First-principles data

AuY8Te4Se3 (R-3m, No. 166) was studied in r2SCAN+rVV10, where its absorption cross section per unit volume of a small sphere in water from 400 to 700 nm equals 23 μm²/μm³ and its absorption cross section per unit volume of a small sphere in water from 700 to 1350 nm equals 12 μm²/μm³.
Within r2SCAN meta-GGA, Au8PtPd2 (C2/m, No. 12) is found to have an absorption cross section per unit volume of a small sphere in water from 400 to 700 nm of 21 μm²/μm³ and an absorption cross section per unit volume of a small sphere in water from 700 to 1350 nm of 5.3 μm²/μm³.
Within r2SCAN meta-GGA, SrGa3Sn (Imm2) is found to have an absorption cross section per unit volume of a small sphere in water from 400 to 700 nm of 11 μm²/μm³ and an absorption cross section per unit volume of a small sphere in water from 700 to 1350 nm of 3.8 μm²/μm³.
Zn16CuHf2 (R3m, No. 160) was studied in r2SCAN meta-GGA, where its absorption cross section per unit volume of a small sphere in water from 400 to 700 nm equals 10 μm²/μm³ and its absorption cross section per unit volume of a small sphere in water from 700 to 1350 nm equals 4.9 μm²/μm³.
TlZnLa (P6_3/mmc, No. 194) was studied in r2SCAN meta-GGA, where its absorption cross section per unit volume of a small sphere in water from 400 to 700 nm equals 19 μm²/μm³ and its absorption cross section per unit volume of a small sphere in water from 700 to 1350 nm equals 5.7 μm²/μm³.
CsCu4S3 (P4/mmm) was studied in r2SCAN meta-GGA, where its absorption cross section per unit volume of a small sphere in water from 400 to 700 nm equals 5.1 μm²/μm³ and its absorption cross section per unit volume of a small sphere in water from 700 to 1350 nm equals 7.4 μm²/μm³.
RuScLa (P4/nmm, No. 129) was studied in r2SCAN meta-GGA, where its absorption cross section per unit volume of a small sphere in water from 400 to 700 nm equals 12 μm²/μm³ and its absorption cross section per unit volume of a small sphere in water from 700 to 1350 nm equals 5.1 μm²/μm³.
Within r2SCAN meta-GGA, CaRu4As12 (Im-3) is found to have an absorption cross section per unit volume of a small sphere in water from 400 to 700 nm of 5.4 μm²/μm³ and an absorption cross section per unit volume of a small sphere in water from 700 to 1350 nm of 3.9 μm²/μm³.
BiSnMgLa (Pmmm, No. 47) was studied in r2SCAN+rVV10, where its absorption cross section per unit volume of a small sphere in water from 400 to 700 nm equals 21 μm²/μm³ and its absorption cross section per unit volume of a small sphere in water from 700 to 1350 nm equals 4.6 μm²/μm³.
Within r2SCAN meta-GGA, RhNi3Y2 (R-3m, No. 166) is found to have an absorption cross section per unit volume of a small sphere in water from 400 to 700 nm of 14 μm²/μm³ and an absorption cross section per unit volume of a small sphere in water from 700 to 1350 nm of 4.5 μm²/μm³.
Cu3PO4 (copper(I) phosphate) (I-42m, No. 121) was studied in r2SCAN meta-GGA, where its absorption cross section per unit volume of a small sphere in water from 400 to 700 nm equals 5.0 μm²/μm³ and its absorption cross section per unit volume of a small sphere in water from 700 to 1350 nm equals 3.0 μm²/μm³.
Within r2SCAN meta-GGA, Pd6Ag5Au (Cmmm) is found to have an absorption cross section per unit volume of a small sphere in water from 400 to 700 nm of 22 μm²/μm³ and an absorption cross section per unit volume of a small sphere in water from 700 to 1350 nm of 5.9 μm²/μm³.